| Crystal | Symmetry | Functional | Mean atomic volume [A^3/atom] |
|---|---|---|---|
| ordered KSn<sub>0.5</sub>Ge<sub>0.5</sub>F<sub>3</sub> | Pm | rev-vdW-DF2 | 19.3 |
| Sr<sub>2</sub>Bi<sub>2</sub>Ti<sub>2</sub>OF<sub>2</sub> | I4/mmm | r²SCAN | 20.4 |